amorphous multicomponent oxide with In, Ga and Zn cations in a mole ratio of 2:3:1, O atom (bonded to 1 In, 1 Ga and 1 Zn; 2.84 Å from the defect) at an O vacancy holding two H (charge +2; as one H on metal and a hydroxyl; the missing O was bonded to 1 In and 2 Ga; nearest metals Ga at 1.9 Å, In at 2.1 Å, Ga at 2.5 Å, In at 3.1 Å and Ga at 3.5 Å); LAK on r²SCAN geometries (remark: such values missed their lab check; a learned potential made the glass); ¹⁷O NMR quadrupolar coupling parameter C_Q 4.95 MHz
the reaction SiH3CH3* → CH3* + SiH3* on Si-terminated NbSi2(10-12) precovered with 3.9 N(CH3)2 per nm², 1.53 nm² cell; r²SCAN+rVV10//rev-vdW-DF2 (remark: the same calculation in rev-vdW-DF2 missed its lab check on clean surfaces' barriers; the surface itself rearranges; the layer rearranges into a higher form than its reference, and a lower one may exist; the clean surface was searched harder than the layer; it binds differently on the clean surface); ΔΔE_TS (covered − clean, each vs. gas phase) 1.27 eV
α-cristobalite SiO₂(101) with 2.4 OSiMe3 and 2.4 OH per nm², reaction O-H* + AlMe3 → O-AlMe2* + CH4 (first ligand exchange), periodic cell with a 1.63 nm² cross section; r²SCAN+rVV10; length of the new aluminum–oxygen bond in the reaction product 1.71 Å
(112̄0) face of 4H-SiC, initially bare, after adsorbing 3.7 HBr per square nanometre, removal of one surface atom as SiBr(g), lateral cell area of 1.07 nm²; rev-vdW-DF2//r²SCAN+rVV10 (remark: not checked against measurements; an upper bound); ΔE_removal at the most favorable site found, with any ligands drawn from the surface 7.07 eV